Simulation summary

an O vacancy near the interface of amorphous La2O3 on amorphous HfO2 (4.9 Å into the amorphous La2O3 from interface 1, at a site bonded to 4 La) was studied in hybrid DFT (HSE06) (remark: one site in one model; the glass itself may hold the carrier; not converged with the cell's size; this method missed its lab check), where its E_t − E_v (+1/0), a-La2O3 equals 3.72 eV, its (+1/0) charge transition level below the CBM of amorphous La2O3 equals 1.01 eV, its E_t − E_v (+1/0), a-HfO2 equals 4.43 eV and its (+1/0) charge transition level below the CBM of amorphous HfO2 equals 1.13 eV.
near-interfacial V_O defect with one S atom added, a-La2O3 on a-SiO2 (0.5 Å into the amorphous La2O3 from interface 1) was studied in TASK (remark: one site in one model; a metastable level in HSE06; includes a wider rearrangement of the stack; the same calculation in HSE06 missed its lab check), where its E_t − E_v (+2/+1), a-La2O3 equals 1.62 eV.